Calculated properties

- Ag5Y2F12 (C2/m): r2SCAN shifted to the HSE06 gap n(0) 1.86, electronic contribution to the dielectric constant 3.47, n(589 nm) 1.98, optical birefringence (λ → ∞) 0.439, birefringence Δn at 589 nm 0.623, optical absorption edge at 1 μm⁻¹ (direct transitions only) 1.97 eV
- LaSrBa2S4 (P2/m): r2SCAN+rVV10 DOS at the Fermi level 0.26 per eV per atom
- Rh4B3 (R-3m): r2SCAN meta-GGA reflectance trough wavelength 410 nm, reflectance at the dip 43 %
- CuTlF4 (I4/mcm): r2SCAN meta-GGA abs(m_spin) on Cu (SOC) 0.67 Bohr magnetons, total ms (with SOC) 0.54 μB per formula unit
- Ir5Rh3Fe2 (C2/m): HSE06 hybrid DFT calculated band gap Eg 0.00 eV
- Al4ZnLa5 (P4/mmm): r2SCAN meta-GGA lanthanum 5d occupation number per atom 2.4, DOS-weighted average of E − EF over occupied La 5d states -1.75 eV, lanthanum 4f occupation number per atom 0.2, DOS-weighted average of E − EF over occupied La 4f states -0.90 eV, zinc 3d occupation number per atom 9.9, DOS-weighted average of E − EF over occupied Zn 3d states -7.12 eV
- tellurium dioxide (P-1): r2SCAN meta-GGA average net Bader charge per Te atom 2.44 e, average net Bader charge per O atom -1.22 e
- Yb5Ge4 (Pnma): r2SCAN meta-GGA abs(m_spin) on Yb (SOC) 0.24 Bohr magnetons, total ms (with SOC) 1.29 μB per formula unit
- cubic spinel Zn2GeO4 (Fd-3m): r2SCAN meta-GGA electron density-of-states effective mass 0.26 mₑ, Nc at 300 K 3.3e+18 cm^-3, energy difference between the first and second conduction bands 1.88 eV, effective hole mass 2.3 mₑ, density of states effective mass of holes 5.1 mₑ, effective valence band density of states (300 K) 2.9e+20 cm^-3
- RuPbF7 (P-1): r2SCAN+rVV10 ⟨V_Bader⟩(Pb) 20.6 Å3, ⟨V_Bader⟩(Ru) 9.1 Å3, ⟨V_Bader⟩(F) 12.7 Å3
- Cd2SbP2I (C2/c): r2SCAN+rVV10 CBM effective mass 0.38 mₑ
- Zr2BiSe6 (C2/m): r2SCAN+rVV10 zirconium 4d occupation number per atom 2.6, bismuth 6s occupation number per atom 1.9, DOS-weighted average of E − EF over occupied Bi 6s states -10.29 eV, bismuth 6p occupation number per atom 2.3, selenium 4p occupation number per atom 4.5, DOS-weighted average of E − EF over occupied Se 4p states -2.10 eV
- C2H4O2 (Pna21): r2SCAN+rVV10 rate of change of the band gap with pressure -71.0 meV/GPa, calculated dE_g/d ln V 0.87 eV, calculated direct band gap deformation potential ∂Eg,dir/∂ln V 0.87 eV, B 12.2 GPa
- Al9Co3U2 (Cmcm): r2SCAN meta-GGA cell volume per atom 15.6 Å^3/atom
- Li2CsSeBr (I4mm): r2SCAN+rVV10 cell volume per atom 26.7 Å^3/atom
- Sn4AuSeS2 (P2/m): r2SCAN meta-GGA incompressibility 59 GPa
- Pd2Hf2Sc (P4/mbm): r2SCAN meta-GGA cell volume per atom 19.4 Å^3/atom
- CrFeRbF6 (C2): r2SCAN+U energy above the convex hull 22 meV per atom, ρ_calc 3.38 g/cm³
- ZrZn2Ga3 (Cmmm): r2SCAN meta-GGA (remark: metallic, and in good metals electrons carry most of the heat) B/G 1.83, P-wave velocity VP 4.88 km s⁻¹, shear sound velocity 2.74 km s⁻¹, average sound velocity 3.05 km s⁻¹, Debye temperature θD 359 K, amorphous limit of the lattice thermal conductivity 0.90 W/m·K
- Gd2Ge2O7 (Fd-3m): r2SCAN meta-GGA ΘCW -24 K
- AmVP2O8 (C2/m): r2SCAN+U cell volume per atom 12.3 Å^3/atom
- Bi3GaO6 (Cmc21): GW (G0W0@r2SCAN) calculated band gap Eg 3.91 eV
- CrPtLaO6 (P-31c): r2SCAN meta-GGA average net Bader charge per La atom 2.30 e, average net Bader charge per Pt atom 1.74 e, average net Bader charge per Cr atom 2.14 e, average net Bader charge per O atom -1.03 e
- Ba2RhCu (R3m): r2SCAN+rVV10 unscreened Drude plasma frequency ħω_p 2.03 eV, lowest bare plasma energy over all polarisations 1.77 eV, lowest plasmon energy 7.62 eV, solar absorptance αs (opaque) 52 %, VLT (10 nm film) 34 %, bandwidth of hyperbolic dispersion 0.00 eV
- CuMnLaSi2 (I-4m2): r2SCAN meta-GGA absorptive part of the interband relative permittivity at 3 eV 15, absorptive part of the interband relative permittivity at 5 eV 10
- Zn5PtCa6 (Cmmm): r2SCAN meta-GGA ⟨V_Bader⟩(Ca) 14.8 Å3, ⟨V_Bader⟩(Pt) 37.4 Å3, ⟨V_Bader⟩(Zn) 31.4 Å3
- IrOsGd2P2O2 (P-4m2): r2SCAN meta-GGA absorption cross section per unit volume of a small sphere in water from 400 to 700 nm 12 μm²/μm³, absorption cross section per unit volume of a small sphere in water from 700 to 1350 nm 2.1 μm²/μm³
- Al2CuLa2 (C2/m): r2SCAN meta-GGA lanthanum 5d occupation number per atom 2.3, DOS-weighted average of E − EF over occupied La 5d states -1.70 eV, lanthanum 4f occupation number per atom 0.1, DOS-weighted average of E − EF over occupied La 4f states -1.19 eV, copper 3d occupation number per atom 9.7, DOS-weighted average of E − EF over occupied Cu 3d states -3.16 eV
- AgRb2Cl7 (C2/m): r2SCAN+rVV10 electron effective mass along the c axis 0.61 mₑ, me*[010] 0.65 mₑ
- ReY6O12 (R-3): r2SCAN meta-GGA formation energy from the elements -3.47 eV atom⁻¹
- orthorhombic yttrium tungstate (Pbcn): HSE06 hybrid DFT calculated band gap Eg 6.18 eV
- Nb2Mg2O7 (P-1): r2SCAN meta-GGA ⟨V_Bader⟩(Mg) 4.9 Å3, ⟨V_Bader⟩(Nb) 9.9 Å3, ⟨V_Bader⟩(O) 15.7 Å3